Simulation summary

Compound & System & Method & Remark & Infrared intensity I$_⊥$ (per cell, field perpendicular to the surface plane) [km/mol] \\
\hline
alpha-cristobalite SiO$_2$ (101) surface carrying 4.9 × 10¹⁴ single silanols/cm² & band of the symmetric N-C stretch of CH2 bonded to C and N (mixed with the Si-N stretch of N bonded to two C and Si; C-C stretch of CH3 bonded to C; one mode per cell) at the reacting site after the step O-H* + SiMe3(NEt2) → O-SiMe2(NEt2)* + CH4, simulation cell of 1.6 nm² & r2SCAN+rVV10 & not checked against measurements; the product may have lower forms & 0.0 \\